Calculated properties

Within r²SCAN-D4/SMD//B3LYP-D4, the aqueous cleavage of the B-O bond of BF2-OSi(OH)3 (a cluster model of borosilicate glass) by H3PO4 (3 further explicit waters, etchant at 1 mol/L, associative path) (remark: this method missed its lab check) is found to have a G(adduct intermediate) − G(separated reactants) at 25 °C of -40.4 kJ/mol.
Within transition-state theory on PBEsol, an isolated Pd adatom at the A-type step (square microfacet) of Ti(0001) (remark: the same calculation in r2SCAN+rVV10 missed its lab check on barriers) is found to have a single-path hop rate of a step-attached adatom along the step foot at 25 °C of 1.6e+08 s⁻¹, a single-path hop rate of a step-attached adatom along the step foot at 100 °C of 1.1e+09 s⁻¹, a single-path hop rate of a step-attached adatom along the step foot at 250 °C of 9.5e+09 s⁻¹ and a single-path hop rate of a step-attached adatom along the step foot at 400 °C of 3.2e+10 s⁻¹.
Within rev-vdW-DF2, the band of the rock of CH3 bonded to C (mixed with the C-C stretch of CH2 bonded to C and Si; wag of CH2 bonded to C and Si; the lower in wavenumber of 2 such; one mode per cell) at the reacting site before the step O-H* + O-Si(nPr)Cl2* → (O)2Si(nPr)Cl* + HCl (earlier: Si(nPr)Cl3 binds at O-H and loses Cl as HCl) on amorphous SiO2 with 4.1 OH per nm² (1.5 nm² cell) (remark: such values missed their lab check in r2SCAN+rVV10; one small patch, and a learned potential made the glass) is found to have a vibrational frequency in the harmonic approximation of 1049 1/cm.
The reaction Nb-O + H2S → Nb-SH + H-O of one molecule with one Nb-O bond in a-Nb2O5 (attack on the Nb of an NbO5 unit at one 3.39 Å bond chosen for a low saddle point, leaving O shared by 2 Nb at 113° and 134° to that bond) was studied in r²SCAN+rVV10 (remark: barely checked against measurements; a learned potential made the glass; other bonds change too; probably about 0.2 eV too low, to judge by coupled cluster on molecules; the search is unsure in glasses with a metal; the attacked bond doesn't fully break; a higher saddle may lie on the way; counted from a lower form of the glass), where its transition-state energy relative to the gas-phase molecule and pristine glass equals -0.08 eV.
AlH3 on Al-terminated D0₂₃-ZrAl3(110) was studied in rev-vdW-DF2 (remark: this method missed its lab check on binding energies), where its harmonic Gibbs free energy of adsorption at 10 Pa and 200 °C equals -0.95 eV, its harmonic Gibbs free energy of adsorption at 10 Pa and 300 °C equals -0.70 eV and its harmonic Gibbs free energy of adsorption at 10 Pa and 400 °C equals -0.46 eV.
Within CCSD(T)//ωB97X-D3(BJ), the gas-phase dissociative ionization e⁻ + PCl2(NHtBu) → PCl2 + NHtBu⁺ (rearranged) + 2 e⁻ (remark: not checked against measurements) is found to have a reaction threshold energy from thermochemistry at 0 K of 8.37 eV.
Within hybrid DFT (HSE06), V_Si in zirconium(IV) silicate [I4_1/amd] (spin magnetic moments of 0 and 1 μB in charge states -2 and -3, respectively, metastable in charge state -2) (remark: one charge is never the lowest (negative U); a lower electronic state was found; one vibration describes it poorly; such values missed their lab check) is found to have a S (q = -2, from the q = -3 geometry) of 49, an effective vibrational energy ħΩ of the charge -2 state along the -2/-3 configuration coordinate of 44 meV, a S (q = -3, from the q = -2 geometry) of 130 and an effective vibrational energy ħΩ of the charge -3 state along the -2/-3 configuration coordinate of 35 meV.
Within r²SCAN on HSE06 geometries, Rh_Hf in ordered Hf0.5Zr0.5O2 [Pc] (polar orthorhombic phase, Hf and Zr in alternate (001) planes, charge -2, spin 1/2, about C1 symmetry, nucleus: Hf with 7 O at 2.07 to 2.24 Å, 3.55 Å from the atom with the most spin) (remark: hardly checked against measurements for such a metal; the isotropic part lacks core polarization) is found to have an isotropic hyperfine coupling constant of ¹⁷⁷Hf of -1.30 MHz and a ¹⁷⁷Hf anisotropic hyperfine parameter b (A∥ = a + 2b) of 0.22 MHz.